Formula & Space group & Functional & Remark & Energy of mixing from MnCoNi4 and MnFeNi4 in the Pmmm structure [meV/atom] & Poisson's ratio (Hill average) & Longitudinal speed of sound in a polycrystal [km/s] & Transverse speed of sound in a polycrystal [km/s] & Elastic Debye temperature [K] \\
\hline
Ni8CoFeMn2 & #69 & DFT-PBEsol & not the ground state & -5.170 & 0.270 & 5.999 & 3.367 & 508.7 \\